hydroxylated monoclinic HfO2(001), with 7.6 bridging OH per nm², surface Hf atom (bonded to 6 O, and to S of the adsorbate; 1.1 Å below the adsorbate-free surface's top heavy atom) beside intact adsorbed H2S, coverage 0.95 per nm² | HSE06 ΔSCF on r2SCAN+rVV10 geometries (remark: its lab check passed, but had no case like this; its calibration, in a metal, may not carry over; less sure for a transition metal in a compound) | core-level Hf 4f7/2 binding energy (from the vacuum level of the adsorbate-free surface, calibrated to one measured line): 21.38 eV